Compound & Space group & Case & Method & Remark & Result \\
\hline
rutile ruthenium oxide & - & ε$_{biax}$ = -2.4% in the (001) plane & DFT (r2SCAN) & - & density of states within about 0.2 eV of the Fermi energy 0.445 states/eV per atom \\
Ni$_{2}$CoPtGe$_{2}$Si$_{2}$ & No. 6 & ε$_{biax}$ = -1% in the (010) plane & DFT (PBEsol) & - & density of states within about 0.2 eV of the Fermi energy 0.300 states/eV per atom; total energy per atom referenced to zero strain 1.487 meV/atom; mean biaxial stress (tension positive) -1.841 GPa \\
ReSSe & No. 187 & - & optB88-vdW & - & density of states within about 0.2 eV of the Fermi energy 1.013 states/eV per atom \\
HfN (hafnium mononitride) & No. 194 & ε$_{biax}$ = -2% in the (0001) plane & DFT (PBE) & - & density of states within about 0.2 eV of the Fermi energy 0.277 states/eV per atom; total energy per atom referenced to zero strain 18.70 meV/atom; mean biaxial stress (tension positive) -12.81 GPa \\
InHg & No. 166 & in the unit cell of TlIn & MS2 & - & density of states within about 0.2 eV of the Fermi energy 0.467 states/eV per atom; average Fermi velocity 11.58 10⁵ m/s \\
WTa & No. 65 & +3% axial strain in the [100] direction & DFT (PBEsol) & - & density of states within about 0.2 eV of the Fermi energy 0.701 states/eV per atom; average Fermi velocity 6.674 10⁵ m/s; total energy per atom referenced to zero strain 10.73 meV/atom; uniaxial stress (tension positive) 7.338 GPa \\
CrNbS4 & - & sheet & DFT (PBE) & not the ground state & density of states within about 0.2 eV of the Fermi energy 0.496 states/eV per atom; spin polarization near the Fermi level 38.93 %; maximum local spin moment 2.393 μB \\
GaIn$_{2}$Te$_{3}$ & No. 164 & - & DFT (PBE) & doubtful & density of states within about 0.2 eV of the Fermi energy 0.388 states/eV per atom \\
beta-tin & - & ε$_{biax}$ = -1% in the (001) plane & DFT (PBE) & - & density of states within about 0.2 eV of the Fermi energy 0.456 states/eV per atom; average Fermi velocity 12.97 10⁵ m/s \\
AuAl2Bi2 & C2/c & -0.5% uniaxial strain along [001] & DFT (PBE) & - & density of states within about 0.2 eV of the Fermi energy 0.341 states/eV per atom \\
Al$_{6}$NbW & No. 123 & - & DFT (PBE) & - & density of states within about 0.2 eV of the Fermi energy 0.401 states/eV per atom \\
BiCuSe$_{2}$ & No. 160 & - & DFT (PBEsol) & - & density of states within about 0.2 eV of the Fermi energy 0.421 states/eV per atom; average Fermi velocity 4.246 10⁵ m/s \\
Heusler SnFeRu$_{2}$ & - & - & DFT (PBEsol) & - & density of states within about 0.2 eV of the Fermi energy 0.595 states/eV per atom; average Fermi velocity 3.596 10⁵ m/s; spin polarization near the Fermi level 56.80 %; Voigt–Reuss–Hill shear modulus 96.53 GPa; VRH-averaged elastic modulus E 253.3 GPa; elastic stiffness c11 320.3 GPa \\
Sn$_{2}$Ge$_{5}$Pb & No. 160 & - & DFT (r2SCAN) & - & density of states within about 0.2 eV of the Fermi energy 0.139 states/eV per atom \\
RhLi & No. 187 & (0001) biaxial strain, ε$_{∥}$ = -3%, ε$_{⊥}$ = 0 & DFT (PBEsol) & - & density of states within about 0.2 eV of the Fermi energy 0.657 states/eV per atom; average Fermi velocity 4.920 10⁵ m/s; total energy per atom referenced to zero strain 36.00 meV/atom; mean biaxial stress (tension positive) -15.83 GPa \\
TiYO$_{3}$ & No. 221 & - & PBEsol+U & - & density of states within about 0.2 eV of the Fermi energy 0.393 states/eV per atom \\
PdS$_{2}$ (palladium disulfide) & No. 164 & - & DFT (PBE) & - & density of states within about 0.2 eV of the Fermi energy 0.311 states/eV per atom \\
PtAl$_{2}$ (platinum dialuminide) & No. 140 & - & DFT (PBE) & - & density of states within about 0.2 eV of the Fermi energy 0.422 states/eV per atom \\
WReS$_{2}$Se$_{2}$ & No. 156 & - & r²SCAN+rVV10 & - & density of states within about 0.2 eV of the Fermi energy 0.594 states/eV per atom \\
Ti$_{3}$TaSi$_{2}$Ge$_{2}$ & No. 47 & +4.5% axial strain in the [010] direction & DFT (PBEsol) & - & density of states within about 0.2 eV of the Fermi energy 0.632 states/eV per atom \\
ZnRh$_{2}$Ge$_{3}$ & No. 42 & - & LAK & - & density of states within about 0.2 eV of the Fermi energy 0.421 states/eV per atom \\
Tl2SbBi & P-4m2 & - & DFT-LDA & - & density of states within about 0.2 eV of the Fermi energy 0.185 states/eV per atom; average Fermi velocity 5.981 10⁵ m/s \\
1T-platinum diselenide & No. 164 & -3% axial strain along [1$\bar{1}$00] at fixed cross-section & LDA (VWN) & - & density of states within about 0.2 eV of the Fermi energy 0.262 states/eV per atom \\
bcc cesium & - & ε$_{biax}$ = -1.5% in the (111) plane & DFT (PBE) & - & density of states within about 0.2 eV of the Fermi energy 1.268 states/eV per atom; average Fermi velocity 5.464 10⁵ m/s; total energy per atom referenced to zero strain 0.419 meV/atom; mean biaxial stress (tension positive) -0.046 GPa \\
RhTe2 & Pnnm & +1% uniaxial strain along [010] & PBEsol+SOC & doubtful: the average over energy may be far from the value at the Fermi level itself, and can even change the other way & density of states within about 0.2 eV of the Fermi energy 0.758 states/eV per atom \\
RuAl2Co & Fm-3m & at 20 GPa & AM05 & - & density of states within about 0.2 eV of the Fermi energy 0.473 states/eV per atom; average Fermi velocity 4.974 10⁵ m/s \\
ThCr2Si2-type Ru$_{2}$BaAs$_{2}$ & - & - & DFT (PBE) & - & density of states within about 0.2 eV of the Fermi energy 0.366 states/eV per atom \\
PtTi$_{3}$Si$_{4}$ & No. 6 & - & DFT (PBE) & - & density of states within about 0.2 eV of the Fermi energy 0.632 states/eV per atom \\
NbMoS3Se & P3m1 & +1% uniaxial strain along [1-100] & r²SCAN+rVV10 & - & density of states within about 0.2 eV of the Fermi energy 0.441 states/eV per atom \\
TaSi$_{3}$C$_{2}$Ge$_{2}$ & No. 156 & pressurized to 4 GPa & DFT (PBE) & - & density of states within about 0.2 eV of the Fermi energy 0.238 states/eV per atom \\
VMoS2Se2 & P-6m2 & - & DFT (PBE) & - & density of states within about 0.2 eV of the Fermi energy 0.191 states/eV per atom; spin polarization near the Fermi level -9.14 %; maximum local spin moment 1.062 μB \\
ordered W$_{0.5}$Mo$_{0.5}$N & No. 187 & (0001) biaxial strain, ε$_{∥}$ = +2%, ε$_{⊥}$ = 0 & DFT (PBE) & - & density of states within about 0.2 eV of the Fermi energy 0.592 states/eV per atom; average Fermi velocity 5.760 10⁵ m/s; total energy per atom referenced to zero strain 19.06 meV/atom; mean biaxial stress (tension positive) 14.42 GPa \\